VB contact on InAs(001) | r2SCAN | interfacial energy σ: 1.93 J/m²
La2Sn5 contact on AlN(10-10) | r2SCAN | interfacial energy σ: 1.06 J/m²